According to r2SCAN with HSE06 band edges, $\mathrm{O_{N}}$ in Ba$_3$NF$_3$ (space group P2$_1$/m) (at the chemical potentials of the host's decomposition phases) has an E$_f$(q = +1, E$_F$ = E$_{VBM}$) of -1.29 eV and an E$_f$(q = 0, E$_F$ = E$_{VBM}$) of 0.97 eV.
According to r2SCAN, the (001) surface of monoclinic praseodymium aluminum borate (terminated by O over O and Al, from the bulk band edges) (remark: 4f levels left out) has an ionization potential (IP) of 7.80 eV.
At the r2SCAN level, the (10-10) surface of C14 Laves phase TaFe$_2$ (terminated by half a plane of Fe over 2 Fe and Ta$_2$Fe) shows a γ$_{surf}$ of 2.91 J/m2.
At the HSE06 level, the (112) surface of MgB$_2$C$_2$ (space group Cmce) (terminated by half a plane of B$_4$C$_2$ over C, from the bulk band edges) shows a CBM depth below vacuum of 2.87 eV.